DFT results

Compound & Symmetry & Method & L* value & CIELAB a* (+ red, − green) & Yellowness (b*) & CIELAB chroma C* \\
\hline
YAgGe2 & P4/mmm & DFT-r2SCAN & 85 & 0.00 & 5 & 5 \\
Cu3 Mg4 & I4/mmm & DFT-r2SCAN & 91 & -2 & 1 & 2 \\
Au7 Rb3 & Cmmm & DFT-r2SCAN & 67 & 0.00 & -10 & 10 \\
Pd5ZnP & P4/mmm & DFT-r2SCAN & 82 & 0.00 & 1 & 1 \\
Co2 Sn7 Y3 & Cmmm & DFT-r2SCAN & 80 & -1 & 1 & 1 \\
As & P-3m1 & r2SCAN+rVV10 & 66 & 1 & -4 & 4 \\
Y4Rh3Zn & P4/mmm & DFT-r2SCAN & 70 & 5 & 1 & 5 \\
Ir3 Mg2 Y3 Zn1 & Amm2 & DFT-r2SCAN & 80 & 2 & 0.00 & 2 \\
Nb3TeS & P21/m & DFT-r2SCAN & 76 & 1 & -2 & 2 \\
In1 Sn1 Ti4 & C2/m & DFT-r2SCAN & 78 & -1 & 2 & 2 \\
La4Ge3 & I-43d & DFT-r2SCAN & 73 & -2 & 1 & 3 \\
CaYPd5Ge2 & P4/mmm & DFT-r2SCAN & 81 & 4 & 11 & 12 \\
Au4 La1 Zn6 & P-6m2 & DFT-r2SCAN & 87 & 1 & 9 & 9 \\
Fe1 Ge1 Nb1 & P4/nmm & DFT-r2SCAN & 79 & -1 & 4 & 4 \\
Mo1 Nb6 Ru1 & Pm-3 & DFT-r2SCAN & 86 & -1 & 2 & 2 \\
Ga3 Pt12 Si1 & P4/mmm & DFT-r2SCAN & 84 & 1 & -2 & 2 \\
Co2 Ir1 & P6/mmm & DFT-r2SCAN & 84 & -1 & 0.00 & 1 \\
V2Rh3Pt3 & P-6m2 & DFT-r2SCAN & 87 & -1 & -1 & 1 \\
Al4 Ge2 La1 Ru1 & P4/mmm & DFT-r2SCAN & 78 & 1 & 2 & 2 \\
BiZnF6 & R-3 & DFT-r2SCAN & 54 & -25 & 53 & 59 \\
Ag1 Mn2 Zr3 & P4/mmm & DFT-r2SCAN & 80 & 0.00 & 9 & 9 \\
CaIn4Ga2 & Cmmm & DFT-r2SCAN & 90 & 0.00 & 0.00 & 0.00 \\
Ga1 La1 Pd1 Y1 & Amm2 & DFT-r2SCAN & 75 & 4 & 4 & 6 \\
Al4 Sc1 Y1 & F-43m & DFT-r2SCAN & 84 & -1 & 7 & 8 \\